Compound	Case	Method	Remark	Mean static permittivity (at fixed strain)	Static permittivity normal to the film (at fixed strain, with its long axis along the film's normal and its twofold axis in the film's plane)	Mean optical permittivity	Lowest principal static permittivity (at fixed strain)	Middle principal static permittivity (at fixed strain)	Highest principal static permittivity (at fixed strain)
Hf₀.₅Zr₀.₅O₂:Gd (6.25 cat%) in the monoclinic P21/c phase with compensating V_O on 1.56% of sites	clamped to the polar phase's (001) plane at -1% biaxial strain, in its own lowest orientation, one quasi-random Hf15Zr15Gd2O63 cell	r²SCAN+rVV10	not checked against measurements	17.7	15.4	4.69	15.1	18.7	19.4